Simulation summary

rhombohedral zinc copper tin oxide (ZnCuSn₂O₆) (space group R3); DFT (LDA); electronic density of states near the Fermi level (within about 0.4 eV) 0.302 states/eV per atom; spin polarization near EF -69.69 %; largest atomic spin magnetic moment 0.588 μB
monoclinic Cu₂ZnSiS₃Se(010) surface (space group Cm), film thickness 7.4 Å; r2SCAN+D3(BJ); ionization potential (IP) 5.8 eV
tetragonal La-Ag-Al compound LaAg₃Al (space group I4mm), In_Al, substituted fraction x = 1/5; DFT-PBEsol; substitution energy E_sub 0.2 eV
thortveitite-type In2Ge2O7 (space group C2/m), Au substituting for In, 1 in 6; CAM-B3LYP; theoretical widest band gap in the vicinity of the Fermi level 5.078 eV; theoretical HOMO-LUMO energy gap ΔEHL 5.078 eV; vs expt.: undoped In2Ge2O7 (C2/m): band gap 4.43 eV